Computed values

Calculations on the (100) surface of BaCaZnP2 (Cmc21) (8.3 Å film) with r²SCAN+rVV10 yield a surface formation energy of 1.06 J m-2.
Calculations on YRh2Zn4(100) (P42/mnm) (7.4 Å film) with r²SCAN+SOC (remark: doubtful: it includes the strain energy of another functional's geometry) yield a surface formation energy of 1.60 J m-2.
With r²SCAN+rVV10, we obtain for the (10-10) surface of WRu5 (P-62m) (8.2 Å film) a surface formation energy of 3.84 J m-2.
Calculations on ScVAu4(101) (P4/mmm) (12.8 Å film) with PET-OMat-S (machine-learned potential) yield a surface formation energy of 1.45 J m-2.
Calculations on In2Al3As5(010) (Cm) (6.2 Å film) with PET-MAD-S 1.6 (machine-learned potential) yield a surface formation energy of 0.76 J m-2.
With DFT (LDA), we obtain for the (001) surface of MoPt2 (Immm) (16.5 Å film) a surface formation energy of 3.11 J m-2.
With HISS, we obtain for zinc tungstate(001) (P21/c) (10.3 Å film) (remark: doubtful: it includes the strain energy of another functional's geometry) a surface formation energy of 0.66 J m-2.
Calculations on the (11-20) surface of LaTiNi2Ge2 (P-3m1) (6.1 Å film) with SevenNet-l3i5 (machine-learned potential) yield a surface formation energy of 1.18 J m-2.